Simulation summary

RPBE//rev-vdW-DF2 run on reaction step from MoO₂Br₂* and Si(CH₃)₃* to MoO₂Br* and SiBr(CH₃)₃* on the Mo(110) facet (remark: this method puts whole depositions too far uphill) finished: surface reaction energy ΔE, each adsorbate in its own cell = 0.92 eV
r2SCAN+rVV10//rev-vdW-DF2 run on the reaction Ni(CO)3* → Ni(CO)2* + CO* on Ni/Si-terminated NiSi(010) (axes b < a < c) (remark: this method puts whole depositions too far uphill) finished: surface reaction energy ΔE, each adsorbate in its own cell = -0.36 eV